At the hybrid DFT (HSE06) level, the oxygen–silicon complex (O_i–Si_Hf) in baddeleyite-type hafnium oxide (charge -1, spin 1/2, about C1 symmetry, nucleus: O with 1 O at 1.98 Å and 3 Hf at 2.14 to 2.16 Å, with the most spin) (remark: this charge is never the stable one) shows a ¹⁷O isotropic hyperfine coupling constant of -63.8 MHz, an anisotropic ¹⁷O hyperfine coupling constant b (A∥ = a + 2b) of -77.8 MHz, a ¹⁷O quadrupole coupling constant of -6.06 MHz, a quadrupolar asymmetry parameter ηQ of 0.15, a N↑ − N↓ in the atom's Voronoi cell of 0.468 electrons and a PAW-sphere s spin population of the atom of 0.011 electrons.
At the DD-PBE0 on HSE06 geometries level, the hydrogen–magnesium complex (H_i–Mg_Al) in sapphire (alumina) (charge -1, spin 1/2, about C3 symmetry, nucleus: O with 4 Al at 1.88 to 1.99 Å and 1 H at 2.03 Å, 2.03 Å from the atom with the most spin, mean of 3 alike) (remark: this charge is never the stable one) shows a ¹⁷O isotropic hyperfine coupling constant of -41.8 MHz, an anisotropic ¹⁷O hyperfine coupling constant b (A∥ = a + 2b) of -9.93 MHz, a ¹⁷O quadrupole coupling constant of 2.30 MHz and a N↑ − N↓ in the atom's Voronoi cell of 0.053 electrons.
According to DD-PBE0 on HSE06 geometries, the nitrogen–boron complex (N_O–B_Si) in quartz (silica) (P3221) (charge +1, spin 1/2, about C1 symmetry, nucleus: O with 1 N at 1.33 Å and 1 Si at 1.75 Å, 1.33 Å from the atom with the most spin) has a ¹⁷O isotropic hyperfine coupling constant of -46.0 MHz, an anisotropic ¹⁷O hyperfine coupling constant b (A∥ = a + 2b) of -47.6 MHz, a ¹⁷O quadrupole coupling constant of -13.2 MHz and a N↑ − N↓ in the atom's Voronoi cell of 0.248 electrons.
At the hybrid DFT (HSE06) level, a fluorine interstitial (F_i) in IGZO (P2/m) (Ga and Zn ordered in rows, charge +2, spin 3/2, about Cs symmetry, nucleus: O with 2 Ga at 1.84 to 2.09 Å and 1 Zn at 2.24 Å, 5.75 Å from the atom with the most spin, mean of 2 alike) shows a ¹⁷O isotropic hyperfine coupling constant of -16.4 MHz, an anisotropic ¹⁷O hyperfine coupling constant b (A∥ = a + 2b) of -30.9 MHz, a ¹⁷O quadrupole coupling constant of -8.78 MHz, a quadrupolar asymmetry parameter ηQ of 0.32, a N↑ − N↓ in the atom's Voronoi cell of 0.585 electrons and a PAW-sphere s spin population of the atom of 0.011 electrons.
At the r²SCAN on HSE06 geometries level, a vacancy of Mg next to a vacancy of O in MgO (Fm-3m) (charge +1, spin 1/2, about C4v symmetry, nucleus: O with 6 Mg at 2.08 to 2.14 Å, 2.95 Å from the atom with the most spin, mean of 4 alike) (remark: in a test radical the isotropic part was over 25% off the all-electron value) shows a ¹⁷O isotropic hyperfine coupling constant of -4.07 MHz and an anisotropic ¹⁷O hyperfine coupling constant b (A∥ = a + 2b) of -6.23 MHz.
At the PBEsol on HSE06 geometries level, Al on Ga's site next to interstitial O in β-Ga2O3 (C2/m) (charge -1, spin 1/2, on the Ga site with 6 O at a mean 2.00 Å, about C1 symmetry, nucleus: O with 3 Ga at 1.87 to 1.93 Å and 1 O at 2.13 Å, 2.13 Å from the atom with the most spin) (remark: this charge is never the stable one) shows a ¹⁷O isotropic hyperfine coupling constant of -40.1 MHz, an anisotropic ¹⁷O hyperfine coupling constant b (A∥ = a + 2b) of -32.8 MHz, a ¹⁷O quadrupole coupling constant of 2.40 MHz and a N↑ − N↓ in the atom's Voronoi cell of 0.193 electrons.
At the PBEsol on HSE06 geometries level, arsenic substituting for oxygen (As_O) in m-zirconia (charge 0, spin 1/2, on the O site with 3 Zr at a mean 2.09 Å, about C1 symmetry, nucleus: O with 4 Zr at 2.14 to 2.36 Å, 3.02 Å from the atom with the most spin) (remark: this charge is never the stable one) shows a ¹⁷O isotropic hyperfine coupling constant of -13.1 MHz, an anisotropic ¹⁷O hyperfine coupling constant b (A∥ = a + 2b) of -3.22 MHz, a ¹⁷O quadrupole coupling constant of -0.93 MHz and a N↑ − N↓ in the atom's Voronoi cell of 0.027 electrons.
According to DD-PBE0 on HSE06 geometries, a zinc-site vacancy (V_Zn) in zinc oxide (charge +1, spin 3/2, about C3v symmetry, nucleus: O with 4 Zn at 1.95 to 1.98 Å, 3.04 Å from the atom with the most spin, mean of 6 alike) has a ¹⁷O isotropic hyperfine coupling constant of -1.02 MHz, an anisotropic ¹⁷O hyperfine coupling constant b (A∥ = a + 2b) of -1.99 MHz, a ¹⁷O quadrupole coupling constant of -0.64 MHz and a N↑ − N↓ in the atom's Voronoi cell of 0.032 electrons.
At the DD-PBE0 on HSE06 geometries level, the vacancy–nitrogen complex (V_O–N_O) in rutile germanium dioxide (charge +2, spin 1/2, about C2v symmetry, nucleus: O with 3 Ge at 1.88 to 1.92 Å, 2.58 Å from the atom with the most spin, mean of 4 alike) shows a ¹⁷O isotropic hyperfine coupling constant of -7.26 MHz, an anisotropic ¹⁷O hyperfine coupling constant b (A∥ = a + 2b) of -4.84 MHz, a ¹⁷O quadrupole coupling constant of 7.68 MHz and a N↑ − N↓ in the atom's Voronoi cell of 0.023 electrons.
At the PBEsol on HSE06 geometries level, silicon on the hafnium site (Si_Hf) in hafnon (hafnium silicate) (charge +1, spin 1/2, about C1 symmetry, nucleus: O with 1 Si at 1.57 Å and 1 Hf at 2.05 Å, 2.57 Å from the atom with the most spin) (remark: a lower, rearranged state exists) shows a ¹⁷O isotropic hyperfine coupling constant of -11.3 MHz, an anisotropic ¹⁷O hyperfine coupling constant b (A∥ = a + 2b) of -23.1 MHz, a ¹⁷O quadrupole coupling constant of -2.26 MHz and a N↑ − N↓ in the atom's Voronoi cell of 0.147 electrons.
According to hybrid DFT (HSE06), the hydrogen–fluorine complex (H_i–F_O) in ordered Hf0.5Zr0.5O2 (Pc) (polar orthorhombic phase, Hf and Zr in alternate (001) planes, charge -1, spin 1/2, on the O site with 1 Hf and 2 Zr at a mean 2.11 Å, about C1 symmetry, nucleus: O with 2 Zr at 2.06 to 2.17 Å and 1 Hf at 2.11 Å, 3.71 Å from the atom with the most spin) (remark: this charge is never the stable one) has a ¹⁷O isotropic hyperfine coupling constant of -2.98 MHz, an anisotropic ¹⁷O hyperfine coupling constant b (A∥ = a + 2b) of -3.16 MHz, a ¹⁷O quadrupole coupling constant of 1.57 MHz, a quadrupolar asymmetry parameter ηQ of 0.85, a N↑ − N↓ in the atom's Voronoi cell of 0.039 electrons and a p-orbital spin population in the atom's PAW sphere of 0.011 electrons.
According to hybrid DFT (HSE06), interstitial H next to interstitial H in rutile TiO2 (P42/mnm) (charge 0, spin 1, about C1 symmetry, nucleus: O with 3 Ti at 1.88 to 2.03 Å, 2.03 Å from the atom with the most spin) has a ¹⁷O isotropic hyperfine coupling constant of 3.08 MHz, an anisotropic ¹⁷O hyperfine coupling constant b (A∥ = a + 2b) of -1.37 MHz, a N↑ − N↓ in the atom's Voronoi cell of 0.015 electrons, a PAW-sphere s spin population of the atom of -0.001 electrons and a p-orbital spin population in the atom's PAW sphere of -0.008 electrons.